First-principles data

| Crystal | Space group | Case | Functional | Result |
|---|---|---|---|---|
| Ga2AlInTe2S2 | Cm | - | rev-vdW-DF2 | a-axis length 6.831 Å; cell length b 3.951 Å; length of lattice vector c 16.23 Å; mass density 4.555 g/cc; average nearest-neighbor distance ⟨d<sub>NN</sub>⟩ 2.547 Å; average distance from Te to its 3 nearest neighbors 2.647 Å |
| cobalt pyroborate (Co<sub>2</sub>B<sub>2</sub>O<sub>5</sub>) | #2 | cadmium replacing cobalt (site 2 of 2), 1-in-8 replacement | HSE | a-axis length 3.217 Å; cell length b 6.197 Å; length of lattice vector c 9.384 Å; avg. dopant–NN distance (6 neighbors) 2.269 Å; lattice volume change on a per-atom basis 2.822 % |